Computed values

| compound | space group | method | remark | Fermi velocity averaged over the Fermi surface [10⁵ m/s] |
|---|---|---|---|---|
| hcp Mg | P63/mmc | PBE | doubtful | 9.209 |